According to DFT-PBE, AgCuCoSn (F-43m) (at 5 GPa) (remark: doubtful) has a largest spin moment on one atom of 0.511 μB.
According to DFT-PBE, Co1 Cu2 Se4 Sn1 (#5) (+3% (001) biaxial strain) has a largest spin moment on one atom of 2.078 μB, an energy relative to the unstrained cell of 12.64 meV/atom and a mean in-plane stress, positive in tension of 2.862 GPa.
At the PBE+U level, Eu5Al5Sn (P-6m2) shows a largest spin moment on one atom of 6.760 μB.
According to DFT-PBE, Ba1 F4 Mn1 (#36) (ferromagnetic (001) planes stacked antiferromagnetically) has a largest spin moment on one atom of 4.551 μB and an energy relative to the ferromagnetic start of -15.14 meV per Mn atom. In experiments on Ba1 F4 Mn1 (Cmc21), the ordered moment is 4.8 μB (for Mn, neutron diffraction).
According to DFT-PBE, Ba2 Mn1 O6 Ti1 (#123) (remark: not the ground state) has a largest spin moment on one atom of 2.707 μB.
At the DFT (LDA) level, VMoSeTe3 (P3m1) shows a largest spin moment on one atom of 0.593 μB.
According to DFT-PBE, Mn1 S5 Zn4 (#156) (-2.4% (11-20) biaxial strain) has a largest spin moment on one atom of 4.277 μB, an energy relative to the unstrained cell of 8.756 meV/atom and a mean in-plane stress, positive in tension of -2.749 GPa.
According to vdW-DF-C09, Ni1 O6 P2 (#2) has a largest spin moment on one atom of 1.615 μB.